Within B3LYP, BaSrLa2I10 (space group C2, No. 5) (remark: doubtful: it includes the strain energy of another functional's geometry) is found to have a mixing energy relative to BaLaI5 and SrLaI5 in the C2/c structure of 1.254 meV atom⁻¹.